Simulation summary

Crystal  System  Functional  Remark  C_Q (e²qQ/h) of ⁷¹Ga [MHz]
amorphous InGaZnO4 cooled from the melt at 3 K/ps  Ga atom (bonded to 4 O; 2.59 Å from the defect) at interstitial H (charge -1; as a hydroxyl; nearest metals Zn at 2.2 Å, In at 2.6 Å, Ga at 2.6 Å, In at 2.7 Å and In at 2.8 Å)  LAK on r2SCAN geometries  such values missed their lab check; a learned potential made the glass; metals trap two of the electrons, and in HSE06 such forms are almost never as stable as charge +1; includes a lasting rearrangement of the glass  13.3